formula, symmetry, case, method, average outward displacement of the defect's nearest neighbors [Å], largest displacement magnitude among host-lattice atoms [Å]
F2Fe2OSe2Sr2, I4/mmm, "neutral vacant iron site, periodic cell with 36 atoms", r²SCAN, 0.101, 0.179
SnSi4CGe4, I-4m2, "neutral Si vacancy (next to 4 Ge), 50-atom cell", PBEsol, -0.536, 1.817
CuSbF6, Fm-3m, "neutral Cu-on-Sb antisite, 32-atom cell", r²SCAN, 0.212, 0.212
SSeSn2, R3m, "neutral sulfur on the selenium site, periodic cell with 28 atoms", rVV10, -0.062, 0.064
Al3PtY4, Pmm2, "neutral vacant aluminum site (site 1 of 3), periodic cell with 32 atoms", r²SCAN, -0.047, 0.124
WAlN2, P3m1, "neutral W-on-Al antisite (site 1 of 2), 32-atom cell", r²SCAN, 0.077, 0.150
TaFe4In, F-43m, "neutral In vacancy, 24-atom cell", r²SCAN, -0.041, 0.102
Sr2Au6Ge3, P31m, "neutral Au vacancy (10-fold site), 33-atom cell", r²SCAN, -0.097, 0.201